- Al2InB3SbAs5 in Cm: WC (remark: doubtful) electron effective mass 0.13 m_e
- BN in Fmm2, sheet, 1 layer: LDA electron effective mass 0.88 m_e
- MgCd4HgSe3S3 in #8: LAK electron effective mass 0.15 m_e
- GeSb2Se2Te2 in #160: GGA-PBEsol (remark: doubtful: the gap is so narrow that the bands may be inverted) electron effective mass 0.13 m_e
- K2Ag2TiTe4 in #132: SCAN electron effective mass 1.00 m_e
- TiSn2SiO8 in #156: GGA-PBE electron effective mass 0.68 m_e
- CdZn3O4 in #38: PBE+U electron effective mass 0.18 m_e
- SnSb2Te4 in #166, two-dimensional (2D) nanosheet, 1L: r2SCAN+rVV10 electron effective mass 0.11 m_e
- zircon-type calcium chromate: r²SCAN electron effective mass 1.41 m_e
- CuI in P3m1, sheet, 3 layers: LDA electron effective mass 0.25 m_e
- CsYCdTe2Se in #63: GGA-PBE electron effective mass 0.32 m_e
- 1T-SnSe2 in P-3m1, sheet, 1 layer: LDA electron effective mass 0.32 m_e
- tungsten disulfide in #194: LDA (VWN) electron effective mass 0.48 m_e
- sodium trisulfide in #36: GGA-PBEsol (remark: doubtful) electron effective mass 0.52 m_e
- monoclinic indium monoselenide in #12, two-dimensional (2D) nanosheet, N = 2 layers: r2SCAN+D3(BJ) electron effective mass 0.35 m_e
- Li4SeS3 in #156: GGA-PBEsol electron effective mass 0.43 m_e
- Sc3Al2InN6 in #8: GGA-PBEsol electron effective mass 0.44 m_e
- AlVC2 in R3m: GGA-PBE electron effective mass 0.66 m_e
- Ga2AlAs3 in #6: GGA-PBEsol electron effective mass 0.05 m_e
- Sn2PtS3Se3 in #8: r2SCAN+rVV10 electron effective mass 0.75 m_e
- Rb2SnBr3Cl3 in #42: r2SCAN+D3(BJ)-ATM electron effective mass 0.41 m_e
- RbGeBrI2 in #8: GGA-PBEsol electron effective mass 0.08 m_e
- Na4SiGeS5O in Cm: GGA-PBE electron effective mass 0.52 m_e
- Ga2InAl2N5 in #8: GGA-PBEsol (remark: doubtful) electron effective mass 0.30 m_e
- 2H-molybdenum ditelluride, two-dimensional (2D) nanosheet, N = 3 layers: LDA electron effective mass 0.53 m_e
- ScGaTa2O8 in #8: GGA-PBE electron effective mass 3.26 m_e
- Ge2HfSi3N8 in #6: LAK electron effective mass 0.45 m_e
- Cs2LiGaH4F2 in C2/m: GGA-PBEsol electron effective mass 0.59 m_e
- BaSrHfTiO6 in #82: LDA+U electron effective mass 0.64 m_e
- ScIn2Al2GaN6 in #8: SCAN electron effective mass 0.22 m_e
- Hf3S4Se2 in #12, two-dimensional (2D) nanosheet, N = 2 layers: rev-vdW-DF2 (remark: doubtful) electron effective mass 0.42 m_e
- In2ScAlO6 in #146: r²SCAN electron effective mass 0.35 m_e